Computed values

| Compound | Space group | System | Functional | Remark | Result |
|---|---|---|---|---|---|
| gaseous W(CO)4(N2) | - | name: tetracarbonyl(dinitrogen)tungsten | binary-encounter-Bethe (BEB) theory on Hartree-Fock orbitals with an ωB97M-V threshold | not checked against measurements; its ionization threshold is unsure; Hartree-Fock's electronic state may differ from DFT's | total electron-impact ionization cross section at the peak 18.6 Å²; position of the maximum in the electron ionisation cross-section 86 eV |
| amorphous In-Ga-Zn oxide (In:Ga:Zn = 10:1:1) | - | O atom (bonded to 3 In and 1 Ga at 1.89 to 2.29 Å), defect-free, quenched sample 2 | LAK on r2SCAN geometries | such values missed their lab check; a learned potential made the glass | C_Q(¹⁷O) -1.91 MHz |
| amorphous Al2O3 with 7.2 OH per nm² | - | reaction O-[C3H9Si]* + MoO2Cl2 → O-MoO2Cl* + [C3H9Si]Cl at a full inhibitor layer of chlorotrimethylsilane (bound by SiMe3Cl + H* → SiC3H9* + HCl; 2.7 per nm²), less one molecule per cell,, 1.11 nm² cell | rev-vdW-DF2//r2SCAN+rVV10 | not checked against measurements; one patch of a glass that a learned potential made; the slab has a lower form | transition-state energy relative to the separated reactants 0.29 eV; surface reaction barrier starting from the adsorbed state 1.21 eV; reaction energy from the separated reactants to the adsorbed products -0.54 eV; overall reaction energy, separated reactants to separated products -0.12 eV |
| AlN(101̄0), bare before modification, with each of 1.1 N per nm² replaced by 3 F | - | lateral cell area of 0.93 nm² | HSE06//r2SCAN+rVV10 | - | ΔV_vac relative to the unmodified surface, referenced to the bulk-like potential in the slab interior 1.28 eV |
| gas-phase ligand exchange Rh(C2H4)2Cp + AlH3 → RhH(C2H4)2 + AlH2Cp | - | - | ωB97X-D3(BJ) | - | length of the new rhodium–hydrogen bond in the first reaction product 1.50 Å; Mayer bond index for the Rh-H bond formed in the first product 0.97; q_Rh (Hirshfeld, product 1) 0.31 e; new Al–C bond length in the second product 2.23 Å; Mayer bond order of the new Al-C bond in the second product 1.88; Al Hirshfeld charge (product 2) 0.40 e |
| AlRu | No. 221 | free-standing (111) slab, 1.81 nm thick,, 21 atomic layers, Al-terminated on both sides, T = 300 K, transport along [101̄], projected onto atomic spheres | DFT-r2SCAN | - | fraction of the ballistic conductance carried by layer 7 from the top (Al) 0.2 %; fraction of the ballistic conductance carried by layer 8 from the top (Ru) 8.8 %; fraction of the ballistic conductance carried by layer 9 from the top (Al) 0.3 %; fraction of the ballistic conductance carried by layer 10 from the top (Ru) 10.4 %; fraction of the ballistic conductance carried by layer 11 from the top (Al) 0.4 % |
| MoO₂* → MoO* + O* on the Si-terminated Mo₃Si(110) surface | - | - | optB88-vdW//rev-vdW-DF2 | this method puts whole depositions too far uphill | energy of reaction with all species adsorbed separately 0.82 eV |
| hexagonal ZnO (P63mc) in which Sn substitutes for 2.08% of the Zn (dopant concentration 8.8×10²⁰ cm⁻³) | - | periodically repeated neutral dopants, lattice constants fixed at the undoped r2SCAN values, no SOC | LAK on r2SCAN geometries | not checked against measurements | calculated ⟨E⟩ − E_v of the impurity band in the bandgap 1.71 eV; calculated lower edge of the impurity band (IB) in the bandgap relative to E_V 1.12 eV; calculated in-gap impurity band maximum above the valence band edge 1.86 eV; electron filling of the in-gap dopant band 100 %; fraction of the in-gap impurity band localized on Sn 22 %; projection of the in-gap impurity band onto the atoms adjacent to Sn 37 % |
| heavily doped InP (F-43m) with 1.56% substitution of P by Te ([Te] = 3.1×10²⁰ cm⁻³) | - | ordered neutral dopants, r2SCAN+rVV10 lattice parameters of the pristine host, spin-orbit coupling neglected | TASK on r2SCAN geometries | not checked against measurements | carrier group velocity at the Fermi surface divided by that of the pristine host band, corrected for the array's zone folding 1; spectral weight of the band crossing E_F after unfolding 98 %; fraction of the band's weight on tellurium at the Fermi surface 0.8 %; contribution of the replaced host atom to the band at the Fermi surface before doping 0.7 % |
| Ir | No. 225 | free-standing (100) slab, 1.73 nm thick,, 9 ML, T = 300 K, I ∥ [011] | PBEsol on rescaled r2SCAN geometries | not checked against measurements | conductance per unit width in the ballistic limit (Fermi energy shifted by -0.2 eV) 35.9 G₀/nm; conductance per unit width in the ballistic limit (Fermi energy shifted by -0.1 eV) 34.5 G₀/nm; conductance per unit width in the ballistic limit (Fermi energy shifted by +0.1 eV) 38.8 G₀/nm; conductance per unit width in the ballistic limit (Fermi energy shifted by +0.2 eV) 39.8 G₀/nm |
| amorphous SiO₂ surface bearing 4.1 OH groups per nm² | - | reaction O-H* + MoOCl4 → O-MoOCl3* + HCl at a full inhibitor layer of ethanol (bound by EtOH + OH* → C2H5O* + H2O; 3.4 per nm²), less one molecule per cell,, lateral cell area: 1.45 nm² | r2SCAN+rVV10 | an unconfirmed saddle; one patch of a glass that a learned potential made; the slab has a lower form | net Bader charge of the reacting Mo atom at the TS 2.52 e; net Bader charge of the reacting Cl atom at the TS -0.64 e |
| cation-substituted wurtzite AlN with 12.5 Mg and 12.5 Zr atoms per 100 cation sites and all dopants in every other cation layer perpendicular to the c axis | - | supercell of Al₃₆Mg₆Zr₆N₄₈, σ_ij = 0 for all components | DFT-HSE06 | - | static dielectric constant perpendicular to c at fixed strain 9.05; static dielectric constant along c at fixed strain 10.90 |
| clean Ru(0001) surface | - | one impact of a neutral 25 eV Ar atom, launched straight down at a 0 K slab, toward a spot 0.1 Å from the middle of the widest space between top atoms, on a line 1.46 Å from one top Ru and 1.58 Å from a second, depths counted down from the highest host atom, negative values lying above it | r2SCAN molecular dynamics | one trajectory, not a mean | kinetic energy of the substrate at t = 1.2 fs 0.00 eV; kinetic energy of the substrate at t = 7.1 fs 0.00 eV; kinetic energy of the substrate at t = 13 fs 0.00 eV; kinetic energy of the substrate at t = 19 fs 0.01 eV; kinetic energy of the substrate at t = 25.4 fs 0.11 eV; kinetic energy of the substrate at t = 31.5 fs 1.37 eV |
| cubic zinc-blende Al₀.₈₃Sc₀.₁₇N with 2.08% of the cations substituted by Y | - | zero stress, one Al₃₉Sc₈YN₄₈ special quasirandom structure (SQS) | DFT-PBEsol | not checked against measurements | energy referenced to the wurtzite polymorph 71.7 meV per formula unit |
| breaking of the Al–O bond in the Al₂O₃ model compound Al(OH)₂(H₂O)-OAl(OH)₂(H₂O) by the HO₂⁻ ion (its O–O bond remaining unbroken) under aqueous conditions | - | 3 additional explicit waters, etchant concentration 1 mol/L, via initial coordination of the entering group to the metal | ωB97M-V/C-PCM//B3LYP-D4 | this method missed its lab check; the metal has fewer neighbors than in many solids, so may react far more easily than its film; the metal may hold too few waters; ωB97M-V's barriers on metals are below measured ones; forms with a further bridge, which can be much lower, were left out | Gibbs energy of activation at 25 °C taken as the largest increase from the reactants or any preceding minimum 55.0 kJ mol⁻¹; log10(k_Eyring/s⁻¹) per bond at 25 °C with 1 mol/L etchant 3.1 |
| amorphous In-Ga-Zn oxide (In:Ga:Zn = 1:1:2) | - | O atom (of a hydroxyl; neighbours Ga at 1.91 Å (which has 4 O), Zn at 2.00 Å (4 O); H at 0.968 Å; 0.97 Å from the defect) at interstitial H (charge +1; as a hydroxyl; nearest metals Ga at 2.4 Å, Zn at 2.5 Å, Ga at 3.2 Å, In at 3.3 Å and In at 3.6 Å), 1 eV broadening, energy scale calibrated to ZnO's measured peak | r2SCAN with half a core hole | such values missed their lab check; a learned potential made the glass | X-ray absorption onset E_onset at the O K edge (0.25 Mb criterion) 534.55 eV; E_centroid (O K-edge XAS, 528–548 eV) 540.04 eV; O K-edge absorption peak energy (single peak) 537.8 eV |
| the aqueous cleavage of the Si-Si bond of Si(SiH3)2(OH)-SiH3 (a cluster model of silicon) by HF | - | 6 further explicit waters, etchant at 1 mol/L, associative path | r2SCAN-D4/SMD//B3LYP-D4 | this method missed its lab check | Gibbs energy of activation at 25 °C taken as the largest increase from the reactants or any preceding minimum 93.6 kJ mol⁻¹; log10(k_Eyring/s⁻¹) per bond at 25 °C with 1 mol/L etchant -3.6 |
| gas-phase dissociative electron attachment e⁻ + SnCl2(OiPr) → SnCl2⁻ + OiPr | - | - | B2GP-PLYP-D3(BJ)//ωB97X-D3(BJ) | not checked against measurements | 0 K thermochemical threshold energy -0.14 eV |
| fivefold site on the (100) surface of ScF₃ | - | reaction Sc(py)* + 3 F* → Sc vacancy + ScF3(py)(g) (py = pyridine) at a top Sc atom (originally bonded to 5 F), lateral cell area of 1.62 nm² | rev-vdW-DF2//r2SCAN+rVV10 | not checked against measurements; the vacancy's form may be peculiar to r2SCAN+rVV10 | desorption energy of the volatile etch product 5.16 eV |
| a Ga dangling bond (backed by three N) near the interface of Si3N4 on the polar faces of GaN | - | 0.6 Å into the GaN from interface 1, the Ga face, (0001), of GaN against Si3N4, total charge 0, reaction: Ga-H + H′2 → Ga-H′ + HH′ | RPBE | one path at one site in one model; the H2 is bound to the site; the end is hardly a minimum; not checked against measurements | FS energy vs. lone neutral passivated center and H₂(g) 1.94 eV |
| 4H-SiC | - | Sc dopant on a Si site (ScSi), lowest-energy structure taken separately for each charge | DFT-r2SCAN | not checked against measurements | lowest eigenvalue of the elastic dipole tensor in charge state 0 (positive for lattice expansion) 9.7 eV; P_2 (q = 0), elastic dipole tensor eigenvalue with P_1 ≤ P_2 ≤ P_3 (positive for expansion) 14.2 eV; largest eigenvalue of the defect force-dipole tensor at charge 0 (positive when the defect expands the lattice) 15.5 eV |
| gas-phase reaction PH2(OtBu) → PH + tBuOH | - | - | transition-state theory on ωB97M(2)//PBE0-D3(BJ) | not checked against measurements; the products need a change of spin | log10 of the high-pressure-limit rate constant in s⁻¹ at 200 °C -15.2; log10 of the high-pressure-limit rate constant in s⁻¹ at 300 °C -10.1; log10 of the high-pressure-limit rate constant in s⁻¹ at 400 °C -6.5 |
| gaseous Si(SiH3)Cl | - | name: chloro(silyl)silicon | r2SCAN-D4//ωB97X-D3(BJ) | not checked against measurements | E(neutral) − E(anion) with both at the neutral equilibrium geometry 1.64 eV; EA_ad 1.87 eV; VDE (anion) 2.03 eV |
| the fourth transition state in the aqueous cleavage of the Si-N bond of Si(OH)3-NH2 (a cluster model of silicon nitride) by F⁻ | - | 1 further explicit water, etchant at 1 mol/L, associative path; at this point: Si-N breaks | ωB97M-V/SMD//B3LYP-D4 | - | bond order (Wiberg) of the Si–N linkage to the departing fragment 0.22; IAO charge on the central Si atom 1.87 e; IAO charge on the leaving N -0.81 e |
| adsorbate-free W(110) against non-crystalline Si₃N₄ with 4.3 NH₂ and 4.3 NH per square nanometre | - | initial uptake of HfCl4 after the inhibitor acetylacetone (enol) (100 Pa; a layer with a one-molecule gap in each cell wherever it stays), P_prec = 10 Pa | transition-state theory on optB88-vdW//r2SCAN+rVV10 (no better than guessing on published processes) | r2SCAN+rVV10 missed its lab check on sticking probabilities; first steps on ideal surfaces, not a film's selectivity; one patch of a glass that a learned potential made; the limits are for a further step that takes 1 s or no time; the slab has a lower form; this approach missed its lab check on selectivity; uptake on Si3N4 may be too high; uptake on W(110) may be too high | lower limit of the common logarithm of the W(110)-to-Si₃N₄ uptake-rate ratio at 150 °C 0.0; lower limit of the common logarithm of the W(110)-to-Si₃N₄ uptake-rate ratio at 250 °C 0.0; upper limit of log10(R_W(110)/R_Si₃N₄) for uptake at 150 °C 8.6; upper limit of log10(R_W(110)/R_Si₃N₄) for uptake at 250 °C 7.4 |
| amorphous InGaZnO₄ (a-InGaZnO₄) | - | O atom (bonded to 2 Ga and 1 Zn; 3.54 Å from the defect) at an O vacancy (charge 0; the missing O was bonded to 1 In and 3 Zn; nearest metals Zn at 1.6 Å, Zn at 1.8 Å, In at 1.9 Å, Zn at 2.5 Å and Ga at 3.3 Å) | HSE06 on r2SCAN geometries | such values missed their lab check; a learned potential made the glass | C_Q(¹⁷O) 5.11 MHz |
| dissociative attachment (e + NbCl → Nb⁻ + Cl, gas phase) | - | - | B2GP-PLYP-D3(BJ)//ωB97X-D3(BJ) | not checked against measurements; an atom's spin-orbit lowering may be too small | 0 K thermochemical threshold energy 3.90 eV |
| reaction CHF=CH(g) + e⁻ → C₂H₂(g) + F⁻(g) | - | parent molecule: 2-fluorovinyl radical | PBE0-D3(BJ)//ωB97X-D3(BJ) | not checked against measurements | 0 K thermochemical threshold energy -1.03 eV |
| *CH₃N(CH₂)CH₃ → *CH₃N(CH₂)CH₂ + *H over Ni(111) | - | - | rev-vdW-DF2 | not checked against measurements | energy of reaction with all species adsorbed separately -0.02 eV |
| coincidence interface of Ru(0001) with TiN(001) | - | periodic interface cell with 16:11 surface cells, 4.3° between the lattices, TiN strain 3.1% × -0.2% | DFT-r2SCAN | an idealized interface | lowest formation energy of an interfacial Ru vacancy (against bulk Ru) 0.52 eV; lowest formation energy of an interfacial Ru interstitial (against bulk Ru) 3.90 eV |
| the Σ11 (441)/(-2-25)[1-10] asymmetric tilt grain boundary in bcc W | - | - | DFT-r2SCAN | not checked against measurements | work of separation into two free surfaces 4.86 J m⁻² |
| clean InN (112̄0) facet | - | reaction Ga (adatom) + In (top layer) → Ga (top layer) + In (adatom) (an adatom's exchange into the top layer), 1.40 nm² slab cell | transition-state theory on RPBE//r2SCAN+rVV10 | not checked against measurements | log10 of the rate coefficient in s⁻¹ for the barrier crossing out of an intermediate at 400 °C 4.0; log10 of the rate coefficient in s⁻¹ for the barrier crossing out of an intermediate at 550 °C 5.6; log10 of the rate coefficient in s⁻¹ for the barrier crossing out of an intermediate at 700 °C 6.6 |